Crystal & System & Theory & Result \\
\hline
third transition state in the aqueous oxidation of the Si-H bond of Si(OH)-H on an edge of a ten-atom cage cut from silicon and capped with H, as on a (100) face (a cluster model of silicon) by H2O2 with HCl & 3 further explicit waters, etchant at 1 mol/L, its parts already together, multistep oxidation; at this point: H-O forms, Si-H breaks, O-O breaks and 2 H transfers & ωB97M-V/SMD//B3LYP-D4 & WBI of the Si–H bond to the leaving group 0.67; central Si atomic charge (IAO) 0.80 e; IAO atomic charge on the departing H atom -0.17 e \\
second transition state in the aqueous cleavage of the Si-H bond of SiF3-H by HF2⁻ with NH4⁺ & 3 further explicit waters, etchant at 1 mol/L, its parts already together, associative path; at this point: Si-F forms & ωB97M-V/SMD//B3LYP-D4 & WBI of the Si–H bond to the leaving group 0.82; central Si atomic charge (IAO) 1.78 e; IAO atomic charge on the departing H atom -0.24 e; WBI of the forming Si–F bond 0.06 \\
first transition state in the aqueous cleavage of the Si-H bond of SiH3-H by NH2O⁻ & 3 further explicit waters, etchant at 1 mol/L, associative path; at this point: Si-O forms and H transfer & ωB97M-V/SMD//B3LYP-D4 & WBI of the Si–H bond to the leaving group 0.92; central Si atomic charge (IAO) 0.62 e; IAO atomic charge on the departing H atom -0.18 e; WBI of the forming Si–O bond 0.18 \\
second transition state in the aqueous cleavage of the Si-H bond of SiH(GeH3)2-H (a cluster model of SiGe) by HF2⁻ with NH4⁺ & 3 further explicit waters, etchant at 1 mol/L, its parts already together, associative path; at this point: Si-H breaks and H transfer & ωB97M-V/SMD//B3LYP-D4 & WBI of the Si–H bond to the leaving group 0.35; central Si atomic charge (IAO) 0.65 e; IAO atomic charge on the departing H atom -0.27 e \\
intermediate in the aqueous oxidation of the Si-H bond of Si(OH)-H on an edge of a ten-atom cage cut from silicon and capped with H, as on a (100) face (a cluster model of silicon) by peracetic acid with HF & 3 further explicit waters, etchant at 1 mol/L, its parts already together, multistep oxidation; at this point: adduct & ωB97M-V/SMD//B3LYP-D4 & WBI of the Si–H bond to the leaving group 0.92; central Si atomic charge (IAO) 0.66 e; IAO atomic charge on the departing H atom -0.14 e \\
first transition state in the aqueous cleavage of the Si-H bond of Si(OSiH3)(SiH3)2-H (a cluster model of silicon's native oxide) by OH⁻ with N(CH3)4⁺ & 3 further explicit waters, etchant at 1 mol/L, its parts already together, associative path; at this point: Si-O forms and H transfer & ωB97M-V/SMD//B3LYP-D4 & WBI of the Si–H bond to the leaving group 0.92; central Si atomic charge (IAO) 0.66 e; IAO atomic charge on the departing H atom -0.14 e; WBI of the forming Si–O bond 0.13 \\
first transition state in the aqueous oxidation of the Si-H bond of Si(OH)3-H by H2O2 with HF & 3 further explicit waters, etchant at 1 mol/L, its parts already together, multistep oxidation; at this point: Si-O forms and H transfer & ωB97M-V/SMD//B3LYP-D4 & WBI of the Si–H bond to the leaving group 0.82; central Si atomic charge (IAO) 1.64 e; IAO atomic charge on the departing H atom -0.23 e; WBI of the forming Si–O bond 0.37 \\
second transition state in the aqueous cleavage of the Si-H bond of Si(SiH3)2F-H (a cluster model of silicon) by OH⁻ with N(CH3)4⁺ & 3 further explicit waters, etchant at 1 mol/L, its parts already together, associative path; at this point: Si-H breaks and 2 H transfers & ωB97M-V/SMD//B3LYP-D4 & WBI of the Si–H bond to the leaving group 0.20; central Si atomic charge (IAO) 1.04 e; IAO atomic charge on the departing H atom -0.30 e \\